Crystal, Case, Theory, Remark, "Energy of the transition state relative to the neutral dangling bond alone, H2 in the gas and a hole at the valence edge of InP [eV]", "Energy of the final state relative to the neutral dangling bond alone, H2 in the gas and a hole at the valence edge of InP [eV]"
DB_In (back bonds to 2 P + 1 O) near the HfO2/InP interface on the In-terminated (001) face of InP, "0.9 Å into the InP from interface 2, the lower cation-terminated (001) face of InP against HfO2, total charge +1, reaction: In-H + H on an anion → bare In + H2", DFT-r2SCAN, one path at one site in one model; not checked against measurements, -0.85, -1.63